| Formula | Symmetry | Theory | Result |
|---|---|---|---|
| Ca2Pd21Si6 | Fm-3m | r²SCAN | mean atomic volume 15.5 A^3/atom |
| GaAu₄Mg₂Y | R3̄m | r²SCAN | mean imaginary dielectric constant ε₂ due to interband transitions at wavelengths of 800 to 2500 nm 44 |